Task: estimate the rev-vdW-DF2 result for the reaction Rh(acac)3* → Rh(CH₃C(O)CHC(CH₂)O)(acac)2* + H* on Rh(211) precovered with 5.6 Al per nm² (1.78 nm² cell, acac: acetylacetonate).
Answer: length of the breaking C-H bond in the transition state 1.48 Å, ν‡ (magnitude of the imaginary frequency, fixed slab) 907 cm⁻¹, q_Bader(ads) at the TS -1.33 e and ΔE_ZPE‡ for the forward reaction -0.15 eV

Q: What does rev-vdW-DF2 give for Ir(acac)(CO)₂* → Ir(CH₃C(O)CC(CH₃)O)(CO)₂* + H* on Ir(211) with an Si precoverage of 2.2 per nm² (1.82 nm² cell, acac: acetylacetonate)?
A: The length of the breaking C-H bond in the transition state is 1.50 Å, the ν‡ (magnitude of the imaginary frequency, fixed slab) is 804 cm⁻¹, the q_Bader(ads) at the TS is -0.57 e and the ΔE_ZPE‡ for the forward reaction is -0.19 eV.